compound	space group	method	shear elastic modulus [GPa]	modulus of elasticity [GPa]	Poisson's ratio (μ)	mass per unit volume [g/cm³]	bulk modulus [GPa]	universal anisotropy factor A_U
ZnPt₂Rh	P4/mmm, no. 123	r2SCAN meta-GGA	81.8	220	0.34	16.1	234	0.91